{"formula": "polar orthorhombic hafnium oxide", "sg": "Pca21", "case": "Si_Hf–Vac_O pair, charge -3, spin 1/2, on the O site with 3 Hf at a mean 2.10 Å, about C1 symmetry, nucleus: Hf with 7 O at 2.06 to 2.26 Å, 5.48 Å from the atom with the most spin", "xc": "DFT-HSE06", "remark": "hardly checked against measurements for such a metal; the electron may be partly the host's own; the orbital term is left out, and may be large; the isotropic part lacks core polarization", "A_iso(¹⁷⁷Hf) [MHz]": 20.2, "dipolar ¹⁷⁷Hf hyperfine coupling constant T (A∥ = a_iso + 2T) [MHz]": 0.68}
{"formula": "ordered Hf0.5Zr0.5O2", "sg": "Pc", "case": "Si_Hf–O_i pair, polar orthorhombic phase, Hf and Zr in alternate (001) planes, charge +1, spin 1/2, about C1 symmetry, nucleus: Hf with 7 O at 2.02 to 2.28 Å, 3.1 Å from the atom with the most spin", "xc": "DD-PBE0 on HSE06 geometries", "remark": "this charge is never the stable one; the isotropic part lacks core polarization", "A_iso(¹⁷⁷Hf) [MHz]": 13.0, "dipolar ¹⁷⁷Hf hyperfine coupling constant T (A∥ = a_iso + 2T) [MHz]": 4.64}